{"compound": "ZrV2O6", "space_group": "Pbcn", "method": "r2SCAN+U", "computed electronic band gap [eV]": 0.69}
{"compound": "Sc3In3N2O2F20", "space_group": "P-1", "method": "DFT-HSE06", "computed electronic band gap [eV]": 4.65}
{"compound": "C1 O3 S1 Zn2", "space_group": "Pccn", "method": "r2SCAN+rVV10", "computed electronic band gap [eV]": 3.55}
{"compound": "magnetite (ferrosoferric oxide)", "space_group": "Fd-3m", "method": "DFT-HSE06", "computed electronic band gap [eV]": 0.81}